DFT results

According to ωB97X-D3(BJ), the encounter complex in the gas-phase silyl-transfer reaction between RhCl3 and SiH4 yielding Rh(SiH3)Cl2 and HCl (singlet) has a rhodium–hydrogen interatomic distance (shorter additional reactant–reactant bond) of 1.54 Å, a MBO(Rh–H) for the shorter additional inter-reactant bond of 0.64, a d(Rh–H) of the longer extra bond linking the two reactants of 1.84 Å, a Mayer bond order of the longer additional Rh-H bond between the two reactants of 0.29 and a Hirshfeld fragment charge (first reactant) of -0.38 e.